Simulation summary

LuYO₂(O₂) in Cm, No. 8
functional: a fit to the RPA's screening (on r2SCAN's bands)
inverse range of the screening: 1.48 Å⁻¹